Formula  Symmetry  System  Method  Remark  Result
Fr2AgAuCl6  I4/mmm, tetragonal  -  r2SCAN+rVV10  -  quadrupole coupling size (Au) 52.3 MHz; highest NQR line (Au) 26.2 MHz
NiGe/In2AsP (001) stack  -  -  r²SCAN  -  interface energy 1.00 J/m²
KVO2(SO4)  P212121, orthorhombic  at 300 kelvin  r²SCAN  -  median speed (heat carriers along the worst direction) 1.1 km/s
MnCoZn2  I4/mmm, tetragonal  -  r2SCAN+SOC  -  magnetic anisotropy constant -0.32 MJ/m³; magnetic anisotropy energy -0.052 meV per magnetic atom
Sr5Au2Sn  I4/mcm, tetragonal  Mössbauer hyperfine parameters of 119Sn  r²SCAN  -  isomer shift against CaSnO3 or SnO2 (Sn) 1.89 mm/s; quadrupole splitting (Sn) -0.03 mm/s
BaFeC  P4/nmm  -  r2SCAN+rVV10  -  states at Fermi level 0.55 per eV per atom; unenhanced Sommerfeld coefficient 3.90 mJ/(mol K²)
CaAuSi  P-6m2, hexagonal  Mössbauer hyperfine parameters of 197Au  r²SCAN  -  quadrupole splitting (Au) 4.50 mm/s; field gradient Vzz (Au) 42.4 ×10²¹ V/m²; field gradient's asymmetry (Au) 0.00
AgClF2  P-1  -  r2SCAN+rVV10 shifted to the HSE06 gap  -  direct absorption at 589 nm 38 per μm
Bi2MnTeO8  C2/m  -  r2SCAN+U  -  theoretical band gap 0.00 eV
dicalcium stannide (Ca2Sn)  Pnma, orthorhombic  Fe on the Ca site (Fe_{Ca}), 4c site (0.16, 0.25, 0.57)  HSE  -  transition level above valence band (0/-1) 0.31 eV; transition level below conduction band (0/-1) 0.08 eV
4H-zinc selenide  -  -  r²SCAN  -  rms displacement along one axis at 298 K (Zn) 0.113 Å; rms displacement along one axis at 298 K (Se) 0.098 Å
NbV2Rh3  P4/mmm, tetragonal  -  r²SCAN  -  Curie Weiss temperature 113 K
V2FeSi  Ama2, orthorhombic  -  r2SCAN+SOC  -  magnetic anisotropy constant 0.073 MJ/m³; magnetic anisotropy energy 0.022 meV per magnetic atom
cubic PbTe (100) covered by tetragonal NbP (001)  -  -  r2SCAN+rVV10  this method failed a lab check: work of separation  work of separation 0.95 J/m²
manganese diboride (MnB2)  Pmmn, orthorhombic  -  r2SCAN+SOC  -  magnetic anisotropy constant 0.17 MJ/m³; magnetic anisotropy energy 0.024 meV per magnetic atom
CaAu3In2  P6/mmm  -  r²SCAN  -  field gradient Vzz (Au) 5.95 ×10²¹ V/m²; field gradient's asymmetry (Au) 0.64
cubic CsPbF3 (100) contacted by TaN (10-11) [P-62m]  -  -  r2SCAN+rVV10 with HSE06 band edges  this method failed a lab check: a barrier's change between two metals on one substrate  electron barrier 1.12 eV
cubic Sr3BiN (100)/tetragonal AgTcO4 (001) interface  -  -  r2SCAN+rVV10 with HSE06 band edges  this method missed its lab check  valence offset (film less substrate) 2.52 eV; conduction offset (film less substrate) 0.59 eV
CuNiSe4  P21/c, monoclinic  -  r2SCAN+SOC  -  orbital moments (spins along [−0.98 0 1], Ni) 0.067 μB
KNaSmTaO5  P4/nmm  W on Ta's site  r2SCAN with HSE06 band edges  4f levels left out  transition level above valence band (+1/0) 3.94 eV; transition level below conduction band (+1/0) 1.13 eV; transition level above valence band (0/-1) 4.96 eV; transition level below conduction band (0/-1) 0.12 eV
Ba3SrIr2O9  C2/c, monoclinic  Mössbauer hyperfine parameters of 193Ir  r²SCAN  -  quadrupole splitting (Ir) 3.35 mm/s; field gradient Vzz (Ir) 21.6 ×10²¹ V/m²; field gradient's asymmetry (Ir) 0.16
MoO(SO4)  P-1, triclinic  -  r2SCAN+U shifted to the HSE06 gap  -  direct absorption at 589 nm 29 per μm
Ba2As  Cmce, orthorhombic  -  r2SCAN+rVV10  -  nearest neighbours (Ba–As) 3.23 Å
YWN3  P21/m  W on Y's site, in equilibrium with the phases into which the crystal would decompose  r2SCAN with HSE06 band edges  -  formation energy with Fermi level at valence band top (charge +3) -1.88 eV; formation energy with Fermi level at valence band top (charge +2) -0.45 eV; formation energy with Fermi level at valence band top (charge +1) 1.28 eV; formation energy with Fermi level at valence band top (charge 0) 3.42 eV; formation energy with Fermi level at valence band top (charge -1) 5.91 eV